First-principles data

Formula, Space group, Case, Theory, Remark, Result
"initially bare tetragonal SrTiO3(001), SrO-ended, after replacing 0.8 O per nm² by 2 Br each", -, 1.21 nm² cell, r2SCAN+rVV10, -, "highest occupied energy level in the top half of the slab with respect to vacuum -5.74 eV; lowest unoccupied state in the upper half of the slab, referenced to the vacuum level -3.40 eV"
reaction CO* → C* + O* on Al/Co-terminated CoAl(110) precovered with 6.6 AlCl per nm², -, slab area 0.91 × 10⁻¹⁴ cm² per cell, harmonic transition-state theory on r2SCAN+rVV10//rev-vdW-DF2, the same calculation in rev-vdW-DF2 missed its lab check on clean surfaces' barriers; the slab's lower magnetic state isn't used, "log10 of the rate constant of the forward reaction in s⁻¹ at 200 °C -10.0; log10 of the rate constant of the forward reaction in s⁻¹ at 300 °C -6.1; log10 of the rate constant of the forward reaction in s⁻¹ at 400 °C -3.5; log₁₀(k_−1/s⁻¹), reverse step, per site with θ = 1 for each reacting adsorbate, T = 300 °C -1.3"
amorphous HfO2 with 6.7 F per nm², -, "surface Hf atom (bonded to 5 O and F, and to N of the adsorbate; 3.4 Å below the adsorbate-free surface's top heavy atom) beside intact adsorbed NF3, coverage 0.84 per nm²", r2SCAN ΔSCF on r2SCAN+rVV10 geometries, "its lab check passed, but had no case like this; one small patch, and a learned potential made the glass; the surface is metastable, as it has a lower form; at best metastable, as a reacted form is lower; less sure for a transition metal in a compound", Hf 4f7/2 binding energy shift relative to the substrate peak 0.68 eV; Hf 4f7/2 BE shift from the substrate line (initial-state part only) 0.57 eV; relaxation contribution to the Hf 4f7/2 chemical shift with respect to the substrate peak 0.11 eV
dissociation of adsorbed CH3I into adsorbed CH3 and I on Ni/Si-terminated NiSi(010) (b < a < c setting), -, -, RPBE//rev-vdW-DF2, not checked against measurements, reaction energy for separately adsorbed reactants and products -1.62 eV
amorphous Ga-Zn oxide (Ga:Zn = 1:2), -, "O atom (neighbours Ga at 1.83 Å (which has 4 O), Ga at 1.83 Å (4 O), Ga at 2.08 Å (5 O)), defect-free, quenched sample 1, 1 eV broadening, energy scale calibrated to ZnO's measured peak", r2SCAN with a full core hole, not checked against measurements; a learned potential made the glass, "maximum cross-section σ_max of the 1st of 4 O K-edge absorption peaks 1.15 Mb; O K-edge XANES peak height (absolute cross section, 2nd of 4 peaks) 0.70 Mb; maximum cross-section of the 3rd of 4 peaks in the O K-edge absorption spectrum 0.69 Mb; O K-edge NEXAFS peak height (absolute cross section, 4th of 4 peaks) 0.35 Mb"
α-cristobalite SiO2(101) with 2.4 OSiMe3 and 2.4 OH per nm², -, "Cl atom (bonded to Si; accepting an H bond from O; one of 2 alike) of intact adsorbed SiCl2, coverage 0.61 per nm²", r2SCAN ΔSCF on r2SCAN+rVV10 geometries, "not checked against measurements; one of several forms of this termination; at best metastable, as a reacted form is lower", Cl 2p3/2 binding energy shift relative to Cl bonded to Si in gas-phase SiCl2 -2.26 eV; initial-state contribution to the Cl 2p3/2 core-level shift relative to Cl bonded to Si in gas-phase SiCl2 -1.21 eV; final-state contribution to the Cl 2p3/2 core-level shift relative to Cl bonded to Si in gas-phase SiCl2 -1.05 eV
Zn on Si's site near the interface of pseudomorphic Si0.75Ge0.25 on Si(001), -, "distance from interface 1 into Si0.75Ge0.25 = 2.0 Å, 4 bonds to Si", HSE06 hybrid DFT, one site in one model, "net spin magnetic moment in charge state -2 0.00 μ_B; minimum bond length at the Zn atom (Zn–Si bond), charge state -2 2.349 Å; IAO charge of the Zn atom, charge state -2 1.26 e"
iPr-dad adsorbed on Al-terminated NiAl(100), -, "iPr-dad: 1,4-diisopropyl-1,4-diazabutadiene", rev-vdW-DF2, this method missed its lab check on binding energies, Gibbs adsorption energy within the harmonic approximation at 200 °C and 10 Pa -2.63 eV; Gibbs adsorption energy within the harmonic approximation at 300 °C and 10 Pa -2.31 eV; Gibbs adsorption energy within the harmonic approximation at 400 °C and 10 Pa -1.99 eV
8-formula-unit perovskite SrZrO3 cell containing 1 Y in place of Zr and 1 H on interstitial sites, -, "minimum-energy configuration among those sampled, fully optimized, P1 symmetry, a ≤ b ≤ c in pseudocubic notation", DFT (PBEsol), the same calculation in PBEsol on the r2SCAN+rVV10 structure missed its lab check, ε∞ along a 4.56; optical dielectric constant along the b axis 4.47; c-axis electronic dielectric constant 4.58
a bilayer of BiTeBr (Te-Bi-Br from the bottom) in AbC BaC stacking, -, "sites lettered from the bottom, anions in capitals", r2SCAN+rVV10, -, perpendicular distance between facing atomic planes of neighbouring layers 3.148 Å; interlayer C-mode frequency (rigid-layer approximation) 12.3 cm⁻¹; wavenumber of the rigid-layer breathing mode 21.5 cm⁻¹
reaction ZrI4* + AlCl2* → AlCl2I* + ZrI3* on Al-terminated D023-ZrAl3(110), -, -, RPBE//rev-vdW-DF2, -, energy barrier measured from the isolated adsorbed reactants 0.41 eV
gaseous GeCl2(NMe2), -, name: dichloro(dimethylamido)germanium, r2SCAN-D4//ωB97X-D3(BJ), not checked against measurements; the ion is at best metastable, adiabatic ionisation potential (AIP) 7.50 eV
β-Si3N4(0001) surface with 6.0 F atoms and 6.0 NH groups per nm², -, "etch step (*N)2(*NH)SiF + H2O(g) → (*N)(*NH)SiF(OH) + *NH (H2O breaking the Si-N back bond (to *N)), simulation box with 1.50 nm² in-plane area", transition-state theory on HSE06-D3(BJ)//r2SCAN+rVV10 with a ωB97M-V cluster correction, r2SCAN+rVV10 missed its lab check on barriers, common logarithm of the rate in s⁻¹ per empty site for crossing the barrier from the gas at 1 Torr and 25 °C -23.4; common logarithm of the rate in s⁻¹ per empty site for crossing the barrier from the gas at 1 Torr and 250 °C -12.8; common logarithm of the rate in s⁻¹ per empty site for crossing the barrier from the gas at 1 Torr and 600 °C -7.0; log10 of the rate constant in s⁻¹ for reaction from the adsorbed state at 25 °C -19.5; log10 of the rate constant in s⁻¹ for reaction from the adsorbed state at 250 °C -6.7; log10 of the rate constant in s⁻¹ for reaction from the adsorbed state at 600 °C 0.1
low-density amorphous structure of InGaZnO4 at 5.24 grams per cubic centimetre, -, "O atom (neighbours Ga at 1.89 Å (which has 4 O), In at 2.25 Å (5 O), In at 2.29 Å (5 O), In at 2.36 Å (5 O); 2.66 Å from the defect) at an O vacancy (charge +2; the missing O was bonded to 1 In, 1 Ga and 1 Zn; nearest metals In at 2.2 Å, Zn at 2.7 Å, Ga at 2.8 Å, Zn at 3.0 Å and Zn at 3.2 Å), broadening = 1 eV, energy calibrated to expt. ZnO peak", r2SCAN with half a core hole, such values missed their lab check; a learned potential made the glass, "oxygen K-edge XAS onset (0.25 Mb cross-section threshold) 531.19 eV; centre of gravity of the oxygen K-edge X-ray absorption spectrum over 528–548 eV 538.53 eV; X-ray absorption peak energy Ep (O K edge, 1st of 3 peaks) 533.0 eV; position of the 2nd of 3 oxygen K-edge absorption peaks 536.0 eV; E_peak (O K-edge absorption, peak 3 of 3) 539.5 eV"
reaction Ru(PhEt)(chd)* → Ru(cyclo[CH2CHCHCHCHCH])(PhEt)* + H* on Ru(10-15) precovered with 11.8 H per nm², -, "1.69 nm² cell, PhEt: ethylbenzene, chd: 1,3-cyclohexadiene", r2SCAN+rVV10//rev-vdW-DF2, "the same calculation in rev-vdW-DF2 missed its lab check on clean surfaces' barriers; the barrier may be too low, as DFT didn't follow the whole path; any barrier to entering the layer is left out", saddle-point energy with respect to the gaseous reactant -4.07 eV
the aqueous cleavage of the Si-Si bond of SiF3-SiH2PH2 (a cluster model of phosphorus-doped silicon) by F⁻, -, "3 further explicit waters, etchant at 1 mol/L, associative path", r2SCAN-D4/SMD//B3LYP-D4, this method missed its lab check, Gibbs free energy barrier at 25 °C (largest rise from the reactants or any preceding minimum) 61.3 kJ/mol; log10 of the Eyring rate constant per bond (s⁻¹) at 25 °C and 1 M etchant 2.0
LaAlO3 (amorphous), -, "reaction Al-O + H2 → Al-H + H-O of one molecule with one Al-O bond, single site picked for low TS energy, d(Al–O) = 1.78 Å, attacked Al coordination 4 O, leaving O coordination 3 Al + 1 La, angles to the bond at that O = 91°, 92°, 175°", r2SCAN+rVV10, a learned potential made the glass; other bonds change too; the attacked bond doesn't fully break, ZPVE contribution to the reaction energy ΔEr (w.r.t. the gas-phase reactant and guest-free glass) 0.24 eV
SiH3Cl* → SiH2Cl* + H* over Si-terminated tetragonal MoSi2(112) in the presence of 2.4 (CH3)3CN per nm², -, slab area 1.65 × 10⁻¹⁴ cm² per cell, r2SCAN+rVV10//rev-vdW-DF2, not checked against measurements, reaction energy for separately adsorbed reactants and products -1.03 eV
amorphous In-Ga-Zn oxide (In:Ga:Zn = 10:1:1), -, "O atom (bonded to 3 In and 1 Ga; 3.46 Å from the defect) at an O vacancy holding two H (charge 0; as two H on metals; the missing O was bonded to 2 Ga and 1 Zn; nearest metals Ga at 1.6 Å, Ga at 2.1 Å, Zn at 2.1 Å, Ga at 3.2 Å and In at 3.5 Å)", r2SCAN meta-GGA, not checked against measurements; a learned potential made the glass; includes a lasting rearrangement of the glass; with the core hole its sign may differ, "O 1s XPS binding energy shift (initial-state approximation) referenced to the mean of all O sites in the defect-free film 0.05 eV; ΔEB(O 1s, initial state) with respect to the same site in the defect-free cell -0.01 eV"
reaction of HCl with the zirconium silicate model compound Zr(OSiH3)2(OH)-OSiH3 to break the Zr–O bond under aqueous conditions, -, "3 additional explicit water molecules, 1 M pre-associated etchant, alternative to the lowest pathway found, incoming group binds to the metal first", ωB97M-V/SMD//B3LYP-D4, "this method missed its lab check; the metal has fewer neighbors than in many solids, so may react far more easily than its film; the metal may hold too few waters; ωB97M-V's barriers on metals are below measured ones; forms with a further bridge, which can be much lower, were left out", Gibbs free energy barrier at 25 °C (largest rise from the reactants or any preceding minimum) 97.0 kJ/mol
"fluorinated β-Ga2O3(010), with 11.6 F per nm²", -, "ligand transfer F* + SiH4 → H* + SiH3F, which hands H to a top Ga atom (originally bonded to 3 F and 2 O), 1.37 nm² cell", ωB97M-V//r2SCAN+rVV10, "r2SCAN+rVV10 missed its lab check on barriers; the surface is metastable, as it has a lower form", "barrier height measured from the adsorbed state 0.51 eV; energy of the TS referenced to the separated reactants -0.07 eV; activation energy of the reverse reaction, measured from the adsorbed products 1.01 eV; highest overall barrier between any state and a later state, with the desorption step counted 0.85 eV"
"sphalerite-type AlN with Zn and Sn occupying 12.5% and 12.5% of the cation sublattice, respectively", -, "zero pressure, one Al36Zn6Sn6N48 SQS", r2SCAN+rVV10, -, ECN(N) 3.9; average bond length lav of N 1.922 Å
Al2MgO4, "Fd-3m, No. 227", "spinel, uniaxial-stress tension along [110]", DFT (PBEsol), -, tensile Cauchy stress σ at a strain of 1% 2.57 GPa; tensile Cauchy stress σ at a strain of 2.5% 6.17 GPa; tensile Cauchy stress σ at a strain of 5% 11.5 GPa; tensile Cauchy stress σ at a strain of 7.5% 15.9 GPa; tensile Cauchy stress σ at a strain of 10% 19.3 GPa; tensile Cauchy stress σ at a strain of 12.5% 21.4 GPa
Al3YN4, "Cm, No. 8", "Al-site Pd, atomically ordered alloy, substitution at the 2a Wyckoff site, 4 neighbouring N atoms, average site–N distance 1.95 Å", r2SCAN with HSE06 band edges, less sure for a partly filled d or f shell; an unsure finite-size correction; the host's gap may be too narrow, E(3+/2+) - E_VBM 0.55 eV; E_CBM - E(3+/2+) 3.17 eV
C, "Fd-3m, No. 227", "aluminum impurity on a carbon site at a pure-edge Lomer dislocation, Burgers vector 1/2⟨110⟩, line along ⟨110⟩, glide plane (001), core structure: 5/7 ring, one defect per 10.1 Å of line", HSE06 on r2SCAN geometries, the same calculation in r2SCAN missed its lab check in Si; the crystal between the cell's cores is strongly sheared, "Eb to the dislocation (Eb > 0 attractive), EF − E_VBM = 0.03 eV 6.13 eV; Eb to the dislocation (Eb > 0 attractive), EF − E_VBM = 4.49 eV 6.09 eV"
GeAsSe, "Pnna, No. 52", P at an interstitial site, G0W0 from r2SCAN + r2SCAN+rVV10 relaxation energies, a lower state may be missing; the guest may have taken a host atom's site; a charge may not be stable; not converged with the cell's size; not checked against measurements, E(+/0) - E_VBM 0.99 eV
BP (F-43m) with 6.25% of the B atoms replaced by Si (2.7×10²¹ cm⁻³), -, "periodically repeated neutral dopants, lattice constants fixed at the undoped r2SCAN values, no SOC", HSE06 on r2SCAN geometries, not checked against measurements, free-electron-to-donor ratio n/ND 1; computed band gap of the pristine host 1.962 eV
protolytic elimination of HCl from SiHCl2NH2 + NH3 to form SiHCl(NH2)2 in the gas phase, -, -, ωB97X-D3(BJ), -, reacting Si-Cl bond length in reactant 1 2.05 Å; Mayer bond order of the first reactant's reacting silicon–chlorine bond 1.16; Hirshfeld partial charge on the Si atom of the first reactant 0.39 e; internuclear distance of the reacting H–N bond in the second reactant 1.01 Å; BO_Mayer(H–N) of the reacting bond in reactant 2 1.00
sphalerite (ZnS), -, Zn-site B, DD-RSH-CAM, this method missed its lab check, most positive stable charge state 1 e; lowest charge state that is stable -1 e
"grain-boundary Zr in fcc Cu (Σ9 asymmetric tilt, planes (111)/(-1-15), axis [1-10])", -, 1.00 nm² per solute atom, r2SCAN meta-GGA, not checked against measurements, "surface segregation energy from a substitutional site in bulk Cu, solute at its most stable site on either fracture surface (negative if bound) -0.60 eV"
interstitial H in amorphous In-Ti oxide (In:Ti = 5:1), -, 155-atom sample no. 3, r2SCAN meta-GGA, "a learned potential made the glass; the activation energy is too high, to judge by measurements on In-Ga-Zn oxides", "activation energy for long-range migration out of the deepest trap site, charge +1 1.29 eV"
"Ge(100)-(2×1) with 0.5 ML SH and 0.5 ML H (one of each on every dimer, SH all on one side of the row)", -, "band of the Hf-N stretch of N bonded to two C and Hf (mixed with the rock of CH3 bonded to N; symmetric N-C stretch of CH3 bonded to N; 2 modes per cell) at the reacting site after the step S-H* + Hf(NMe2)4 → S-Hf(NMe2)3* + HNMe2, computational cell 1.3 nm² in area", DFT (PBEsol), the product may have lower forms, bond length averaged over the stretching bonds 2.007 Å